Simulation summary

With DFT (LDA), we obtain for h-BN (-2% uniaxial strain along [11-20]) a strain energy of 9.620 meV/atom and a uniaxial tensile stress (negative in compression) of -18.02 GPa.